Simulation summary

Q: What does r2SCAN give for Mg2NiPd (space group Fm-3m)?
A: The Ni 3d projected DOS at the Fermi level (states/eV per Ni atom) is 0.59 and the Pd 4d projected DOS at the Fermi level (states/eV per Pd atom) is 0.21.

Q: What does r2SCAN give for CaNi4Ga2 (space group P42/mnm, no. 136)?
A: The Ca 3d projected DOS at the Fermi level (states/eV per Ca atom) is 0.23, the Ni 3d projected DOS at the Fermi level (states/eV per Ni atom) is 0.68, the Ga 4s projected DOS at the Fermi level (states/eV per Ga atom) is 0.081 and the Ga 4p projected DOS at the Fermi level (states/eV per Ga atom) is 0.32.

Task: estimate the r2SCAN result for Sc6MoBi2 (space group P-62m, no. 189).
Answer: Sc 3d projected DOS at the Fermi level (states/eV per Sc atom) 0.48, Mo 4d projected DOS at the Fermi level (states/eV per Mo atom) 0.068, Bi 6s projected DOS at the Fermi level (states/eV per Bi atom) 0.005 and Bi 6p projected DOS at the Fermi level (states/eV per Bi atom) 0.046

Q: What does r2SCAN give for BaPt2Si2 (space group Fddd)?
A: The Ba 5d projected DOS at the Fermi level (states/eV per Ba atom) is 0.59, the Pt 5d projected DOS at the Fermi level (states/eV per Pt atom) is 0.30 and the Si 3p projected DOS at the Fermi level (states/eV per Si atom) is 0.44.

Q: What does r2SCAN give for Ca2Au6Ge3 (space group P-62m)?
A: The Ca 3d projected DOS at the Fermi level (states/eV per Ca atom) is 0.31, the Au 5d projected DOS at the Fermi level (states/eV per Au atom) is 0.12, the Ge 4s projected DOS at the Fermi level (states/eV per Ge atom) is 0.047 and the Ge 4p projected DOS at the Fermi level (states/eV per Ge atom) is 0.55.

Task: estimate the r2SCAN result for Rh3Zn2Sn (space group P-3m1, no. 164).
Answer: Rh 4d projected DOS at the Fermi level (states/eV per Rh atom) 0.35, Zn 3d projected DOS at the Fermi level (states/eV per Zn atom) 0.008, Sn 5s projected DOS at the Fermi level (states/eV per Sn atom) 0.026 and Sn 5p projected DOS at the Fermi level (states/eV per Sn atom) 0.10

Task: estimate the r2SCAN result for Er3Co2Ge4 (space group C2/m, no. 12).
Answer: Er 5d projected DOS at the Fermi level (states/eV per Er atom) 0.53, Co 3d projected DOS at the Fermi level (states/eV per Co atom) 0.76, Ge 4s projected DOS at the Fermi level (states/eV per Ge atom) 0.020 and Ge 4p projected DOS at the Fermi level (states/eV per Ge atom) 0.19

Task: estimate the r2SCAN result for Zr4AsN2S (space group P-6m2, no. 187).
Answer: Zr 4d projected DOS at the Fermi level (states/eV per Zr atom) 0.70, As 4s projected DOS at the Fermi level (states/eV per As atom) 0.010, As 4p projected DOS at the Fermi level (states/eV per As atom) 0.18, N 2p projected DOS at the Fermi level (states/eV per N atom) 0.077 and S 3p projected DOS at the Fermi level (states/eV per S atom) 0.086

Task: estimate the r2SCAN result for CeMg2Ni9 (space group R-3m).
Answer: Ce 5d projected DOS at the Fermi level (states/eV per Ce atom) 0.35, Ce 4f projected DOS at the Fermi level (states/eV per Ce atom) 0.91 and Ni 3d projected DOS at the Fermi level (states/eV per Ni atom) 0.68

Task: estimate the r2SCAN result for Ti6Ni5Pt (space group P-1, no. 2).
Answer: Ti 3d projected DOS at the Fermi level (states/eV per Ti atom) 0.87, Ni 3d projected DOS at the Fermi level (states/eV per Ni atom) 0.47 and Pt 5d projected DOS at the Fermi level (states/eV per Pt atom) 0.20

Task: estimate the r²SCAN+rVV10 result for Y8Ge3BiTe4 (space group R-3m, no. 166).
Answer: Y 4d projected DOS at the Fermi level (states/eV per Y atom) 0.27, Ge 4s projected DOS at the Fermi level (states/eV per Ge atom) 0.001, Ge 4p projected DOS at the Fermi level (states/eV per Ge atom) 0.062, Bi 6s projected DOS at the Fermi level (states/eV per Bi atom) 0.001, Bi 6p projected DOS at the Fermi level (states/eV per Bi atom) 0.050 and Te 5s projected DOS at the Fermi level (states/eV per Te atom) 0.001

Q: What does r2SCAN give for CoIr2Ge4 (space group C2/m, no. 12)?
A: The Co 3d projected DOS at the Fermi level (states/eV per Co atom) is 0.64, the Ir 5d projected DOS at the Fermi level (states/eV per Ir atom) is 0.52, the Ge 4s projected DOS at the Fermi level (states/eV per Ge atom) is 0.037 and the Ge 4p projected DOS at the Fermi level (states/eV per Ge atom) is 0.30.

Task: estimate the r2SCAN result for Sr2Rh4GaSb3 (space group P-4m2, no. 115).
Answer: Sr 4d projected DOS at the Fermi level (states/eV per Sr atom) 0.53, Rh 4d projected DOS at the Fermi level (states/eV per Rh atom) 0.75, Ga 4s projected DOS at the Fermi level (states/eV per Ga atom) 0.057, Ga 4p projected DOS at the Fermi level (states/eV per Ga atom) 0.59, Sb 5s projected DOS at the Fermi level (states/eV per Sb atom) 0.034 and Sb 5p projected DOS at the Fermi level (states/eV per Sb atom) 0.50

Q: What does r²SCAN+rVV10 give for Y8GeAs3Te3 (space group R-3m, no. 166)?
A: The Y 4d projected DOS at the Fermi level (states/eV per Y atom) is 0.67, the Ge 4s projected DOS at the Fermi level (states/eV per Ge atom) is 0.004, the Ge 4p projected DOS at the Fermi level (states/eV per Ge atom) is 0.039, the As 4s projected DOS at the Fermi level (states/eV per As atom) is 0.003, the As 4p projected DOS at the Fermi level (states/eV per As atom) is 0.062 and the Te 5s projected DOS at the Fermi level (states/eV per Te atom) is 0.003.

Task: estimate the r2SCAN result for LaAu2Al (space group Pnma, no. 62).
Answer: La 5d projected DOS at the Fermi level (states/eV per La atom) 0.96, La 4f projected DOS at the Fermi level (states/eV per La atom) 0.10, Au 5d projected DOS at the Fermi level (states/eV per Au atom) 0.097 and Al 3p projected DOS at the Fermi level (states/eV per Al atom) 0.64

Task: estimate the r2SCAN result for V2GaC (space group R3m, no. 160).
Answer: V 3d projected DOS at the Fermi level (states/eV per V atom) 1.02, Ga 4s projected DOS at the Fermi level (states/eV per Ga atom) 0.006, Ga 4p projected DOS at the Fermi level (states/eV per Ga atom) 0.10 and C 2p projected DOS at the Fermi level (states/eV per C atom) 0.038

Q: What does r2SCAN give for La2RuAu (space group P2/m)?
A: The La 5d projected DOS at the Fermi level (states/eV per La atom) is 0.51, the La 4f projected DOS at the Fermi level (states/eV per La atom) is 0.069, the Ru 4d projected DOS at the Fermi level (states/eV per Ru atom) is 0.40 and the Au 5d projected DOS at the Fermi level (states/eV per Au atom) is 0.046.

Task: estimate the r2SCAN result for Ti4Ni15Cu (space group P4/mmm, no. 123).
Answer: Ti 3d projected DOS at the Fermi level (states/eV per Ti atom) 0.17, Ni 3d projected DOS at the Fermi level (states/eV per Ni atom) 0.32 and Cu 3d projected DOS at the Fermi level (states/eV per Cu atom) 0.34

Q: What does r²SCAN+rVV10 give for La3ZnN (space group Pnma, no. 62)?
A: The La 5d projected DOS at the Fermi level (states/eV per La atom) is 0.51, the La 4f projected DOS at the Fermi level (states/eV per La atom) is 0.040, the Zn 3d projected DOS at the Fermi level (states/eV per Zn atom) is 0.009 and the N 2p projected DOS at the Fermi level (states/eV per N atom) is 0.029.

Q: What does r²SCAN+rVV10 give for Tl3BiSn2Te6 (space group C2/m)?
A: The Te 5s projected DOS at the Fermi level (states/eV per Te atom) is 0.013 and the Te 5p projected DOS at the Fermi level (states/eV per Te atom) is 0.60.

Task: estimate the r2SCAN result for Ni3Zn2Si (space group Cmmm).
Answer: Ni 3d projected DOS at the Fermi level (states/eV per Ni atom) 0.53, Zn 3d projected DOS at the Fermi level (states/eV per Zn atom) 0.010 and Si 3p projected DOS at the Fermi level (states/eV per Si atom) 0.29

Task: estimate the r2SCAN result for DyCuSn (space group P63/mmc, no. 194).
Answer: Dy 5d projected DOS at the Fermi level (states/eV per Dy atom) 0.53, Cu 3d projected DOS at the Fermi level (states/eV per Cu atom) 0.081, Sn 5s projected DOS at the Fermi level (states/eV per Sn atom) 0.007 and Sn 5p projected DOS at the Fermi level (states/eV per Sn atom) 0.14

Task: estimate the r2SCAN result for Cr8Co (space group I4/mmm, no. 139).
Answer: Cr 3d projected DOS at the Fermi level (states/eV per Cr atom) 0.36 and Co 3d projected DOS at the Fermi level (states/eV per Co atom) 1.20

Task: estimate the r2SCAN result for ZrCuSiP (space group P4/nmm).
Answer: Zr 4d projected DOS at the Fermi level (states/eV per Zr atom) 0.26, Cu 3d projected DOS at the Fermi level (states/eV per Cu atom) 0.037, Si 3p projected DOS at the Fermi level (states/eV per Si atom) 0.11 and P 3p projected DOS at the Fermi level (states/eV per P atom) 0.088

Task: estimate the r2SCAN result for Y5Ir4Zn (space group P4/mmm, no. 123).
Answer: Y 4d projected DOS at the Fermi level (states/eV per Y atom) 0.26, Ir 5d projected DOS at the Fermi level (states/eV per Ir atom) 0.30 and Zn 3d projected DOS at the Fermi level (states/eV per Zn atom) 0.008

Task: estimate the r2SCAN result for La2MgAu3Ga4 (space group P-4m2, no. 115).
Answer: La 5d projected DOS at the Fermi level (states/eV per La atom) 0.75, La 4f projected DOS at the Fermi level (states/eV per La atom) 0.097, Au 5d projected DOS at the Fermi level (states/eV per Au atom) 0.10, Ga 4s projected DOS at the Fermi level (states/eV per Ga atom) 0.037 and Ga 4p projected DOS at the Fermi level (states/eV per Ga atom) 0.45

Task: estimate the r2SCAN result for Ca5AgGa2 (space group I4/mcm, no. 140).
Answer: Ca 3d projected DOS at the Fermi level (states/eV per Ca atom) 0.50, Ag 4d projected DOS at the Fermi level (states/eV per Ag atom) 0.018, Ga 4s projected DOS at the Fermi level (states/eV per Ga atom) 0.017 and Ga 4p projected DOS at the Fermi level (states/eV per Ga atom) 0.95

Q: What does r2SCAN give for V4WMo (space group F-43m, no. 216)?
A: The V 3d projected DOS at the Fermi level (states/eV per V atom) is 0.47, the W 5d projected DOS at the Fermi level (states/eV per W atom) is 0.40 and the Mo 4d projected DOS at the Fermi level (states/eV per Mo atom) is 0.44.

Task: estimate the r2SCAN result for Cr4GaAl (space group P4/mmm).
Answer: Cr 3d projected DOS at the Fermi level (states/eV per Cr atom) 0.23, Ga 4s projected DOS at the Fermi level (states/eV per Ga atom) 0.006, Ga 4p projected DOS at the Fermi level (states/eV per Ga atom) 0.024 and Al 3p projected DOS at the Fermi level (states/eV per Al atom) 0.019

Task: estimate the r2SCAN result for LaRhPtIn (space group P-3m1, no. 164).
Answer: La 5d projected DOS at the Fermi level (states/eV per La atom) 0.62, La 4f projected DOS at the Fermi level (states/eV per La atom) 0.053, Rh 4d projected DOS at the Fermi level (states/eV per Rh atom) 0.42, Pt 5d projected DOS at the Fermi level (states/eV per Pt atom) 0.17, In 5s projected DOS at the Fermi level (states/eV per In atom) 0.052 and In 5p projected DOS at the Fermi level (states/eV per In atom) 0.46

Task: estimate the r²SCAN+U+rVV10 result for Rb3CrCl7 (space group P4/mbm, no. 127).
Answer: Cr 3d projected DOS at the Fermi level (states/eV per Cr atom) 0.98 and Cl 3p projected DOS at the Fermi level (states/eV per Cl atom) 1.13

Task: estimate the r2SCAN result for Ca2MnPd3Sb4 (space group P-4m2, no. 115).
Answer: Ca 3d projected DOS at the Fermi level (states/eV per Ca atom) 0.17, Mn 3d projected DOS at the Fermi level (states/eV per Mn atom) 0.39, Pd 4d projected DOS at the Fermi level (states/eV per Pd atom) 0.30, Sb 5s projected DOS at the Fermi level (states/eV per Sb atom) 0.047 and Sb 5p projected DOS at the Fermi level (states/eV per Sb atom) 0.41